Calculated properties

crystal  space group  theory  remark  direction-averaged hole mass m_h (harmonic mean) [m₀]
RbCdCO3F  P-6m2, No. 187  r2SCAN meta-GGA  doubtful  5.448